Computed values

Calculations on I substituting for Te (site 2 of 3) in HgZn5Se3Te3 (space group Cm) (1 in 9) with HSE06 (remark: doubtful) yield a substitution energy of 1.2 eV.